crystal & space group & theory & electronic DOS in a window of about ±0.2 eV centered on the Fermi energy [states/eV per atom] \\
\hline
V4MoAl & P4/mmm & LDA & 0.774 \\